DFT results

r2SCAN meta-GGA predicts that P solute at the Rh Σ5(210)[001] STGB (fcc) (1.24 solute atoms per nm²) (remark: this method missed its lab check) has a min. E_seg, E(most stable segregation site) − E(most stable site in bulk Rh) of -1.89 eV.